DFT results

Task: estimate the HSE06 + SOC result for copper aluminum tin selenide (CuAlSnSe₄) (I4̄).
Answer: undoped conductivity over relaxation time (900 K) 0.00043 ×10¹⁸ per Ω m s

Task: estimate the HSE06 + SOC result for Sr₃GeN₃ (R3̄).
Answer: undoped conductivity over relaxation time (600 K) 0.0031 ×10¹⁸ per Ω m s and undoped conductivity over relaxation time (900 K) 0.070 ×10¹⁸ per Ω m s

Task: estimate the HSE06 + SOC result for magnesium mercury tin arsenide (MgHgSn₂As₄) (I4̄).
Answer: undoped conductivity over relaxation time (300 K) 0.00037 ×10¹⁸ per Ω m s, undoped conductivity over relaxation time (600 K) 0.056 ×10¹⁸ per Ω m s and undoped conductivity over relaxation time (900 K) 0.36 ×10¹⁸ per Ω m s

Q: What does HSE06 give for SmCuP2 (I4/mmm)?
A: The undoped conductivity over relaxation time (300 K) is 600 ×10¹⁸ per Ω m s, the undoped conductivity over relaxation time (600 K) is 590 ×10¹⁸ per Ω m s and the undoped conductivity over relaxation time (900 K) is 570 ×10¹⁸ per Ω m s.

Q: What does HSE06 + SOC give for strontium palladium silicide (SrPdSi) (P2₁3)?
A: The undoped conductivity over relaxation time (300 K) is 150 ×10¹⁸ per Ω m s, the undoped conductivity over relaxation time (600 K) is 150 ×10¹⁸ per Ω m s and the undoped conductivity over relaxation time (900 K) is 150 ×10¹⁸ per Ω m s.

Task: estimate the r²SCAN + SOC result for mercury beryllium telluride (Hg₂BeTe₃) (Cmc2₁) (remark: The undoped crystal's own electrons and holes change the coefficient by 10 μV/K or more up to 10¹⁸ per cm³ at 900 K, and the second set's often at heavier doping and lower temperature too. Those values hang on the gap, and on giving electrons and holes the same relaxation time. r2SCAN usually makes a gap too narrow. HSE06 gives these bands a gap of 0.93 eV).
Answer: undoped conductivity over relaxation time (a, 300 K) 8.9e-06 ×10¹⁸ per Ω m s, undoped conductivity over relaxation time (a, 600 K) 0.0076 ×10¹⁸ per Ω m s, undoped conductivity over relaxation time (a, 900 K) 0.095 ×10¹⁸ per Ω m s, undoped conductivity over relaxation time (b, 300 K) 7.9e-06 ×10¹⁸ per Ω m s, undoped conductivity over relaxation time (b, 600 K) 0.0072 ×10¹⁸ per Ω m s and undoped conductivity over relaxation time (b, 900 K) 0.094 ×10¹⁸ per Ω m s

Task: estimate the r²SCAN + SOC result for Cu₂GaAlSe₂S₂ (C2).
Answer: undoped conductivity over relaxation time (best conducting, 900 K) 0.0020 ×10¹⁸ per Ω m s, undoped conductivity over relaxation time (second, 900 K) 0.0019 ×10¹⁸ per Ω m s and undoped conductivity over relaxation time (third, 900 K) 0.0018 ×10¹⁸ per Ω m s

Task: estimate the r²SCAN + SOC result for 3R-Ta₂CS₂ (remark: The undoped crystal's own electrons and holes change the coefficient by 10 μV/K or more up to 10²¹ per cm³ at 300 K, up to 10²¹ at 600 K and up to 10²¹ at 900 K, and the second set's often at heavier doping and lower temperature too. Those values, of which some even have their sign reversed, hang on the overlap, and on giving electrons and holes the same relaxation time. r2SCAN can close a real gap).
Answer: undoped conductivity over relaxation time (300 K) 340 ×10¹⁸ per Ω m s, undoped conductivity over relaxation time (600 K) 340 ×10¹⁸ per Ω m s and undoped conductivity over relaxation time (900 K) 330 ×10¹⁸ per Ω m s

Q: What does HSE06 + SOC give for cadmium indium selenide (CdIn₂Se₄) (I4̄2m)?
A: The undoped conductivity over relaxation time (a, 900 K) is 0.00029 ×10¹⁸ per Ω m s and the undoped conductivity over relaxation time (c, 900 K) is 0.00026 ×10¹⁸ per Ω m s.

Q: What does r²SCAN + SOC give for Cu₂SiO₃ (Cmc2₁)?
A: The undoped conductivity over relaxation time (900 K) is 0.00041 ×10¹⁸ per Ω m s.

Q: What does r²SCAN + SOC give for barium copper phosphide (BaCuP) (P6₃/mmc) (remark: The undoped crystal's own electrons and holes change the coefficient by 10 μV/K or more up to 10²⁰ per cm³ at 300 K, up to 10²¹ at 600 K and up to 10²¹ at 900 K, and the second set's often at heavier doping and lower temperature too. Those values, of which some even have their sign reversed, hang on the overlap, and on giving electrons and holes the same relaxation time. r2SCAN can close a real gap. HSE06 gives these bands no gap)?
A: The undoped conductivity over relaxation time (a, 300 K) is 49 ×10¹⁸ per Ω m s, the undoped conductivity over relaxation time (a, 600 K) is 52 ×10¹⁸ per Ω m s, the undoped conductivity over relaxation time (a, 900 K) is 57 ×10¹⁸ per Ω m s, the undoped conductivity over relaxation time (c, 300 K) is 19 ×10¹⁸ per Ω m s, the undoped conductivity over relaxation time (c, 600 K) is 19 ×10¹⁸ per Ω m s and the undoped conductivity over relaxation time (c, 900 K) is 20 ×10¹⁸ per Ω m s.

Q: What does HSE06 + SOC give for HgGeSe (Pmn2₁)?
A: The undoped conductivity over relaxation time (c, 300 K) is 0.00058 ×10¹⁸ per Ω m s, the undoped conductivity over relaxation time (c, 600 K) is 0.11 ×10¹⁸ per Ω m s and the undoped conductivity over relaxation time (c, 900 K) is 0.83 ×10¹⁸ per Ω m s.

Q: What does HSE06 + SOC give for magnesium tin oxide (MgSn₂O₃) (Pnma)?
A: The undoped conductivity over relaxation time (900 K) is 0.00034 ×10¹⁸ per Ω m s.

Q: What does r²SCAN + SOC give for Cu₂ZnSnSe₂S₂ (Fmm2) (remark: The undoped crystal's own electrons and holes change the coefficient by 10 μV/K or more up to 10¹⁸ per cm³ at 300 K, up to 10¹⁹ at 600 K and up to 10²⁰ at 900 K, and the second set's often at heavier doping and lower temperature too. Those values, of which some even have their sign reversed, hang on the gap, and on giving electrons and holes the same relaxation time. r2SCAN usually makes a gap too narrow. HSE06 gives these bands a gap of 0.82 eV)?
A: The undoped conductivity over relaxation time (300 K) is 0.075 ×10¹⁸ per Ω m s, the undoped conductivity over relaxation time (600 K) is 0.71 ×10¹⁸ per Ω m s and the undoped conductivity over relaxation time (900 K) is 2.0 ×10¹⁸ per Ω m s.

Q: What does HSE06 + SOC give for bismuth selenide (Bi₂Se₃) (P2₁/m)?
A: The undoped conductivity over relaxation time (600 K) is 0.018 ×10¹⁸ per Ω m s and the undoped conductivity over relaxation time (900 K) is 0.23 ×10¹⁸ per Ω m s.

Q: What does HSE06 + SOC give for copper gold gallium sulfide (CuAuGa₂S₄) (I4̄)?
A: The undoped conductivity over relaxation time (a, 900 K) is 0.00034 ×10¹⁸ per Ω m s and the undoped conductivity over relaxation time (c, 900 K) is 0.00035 ×10¹⁸ per Ω m s.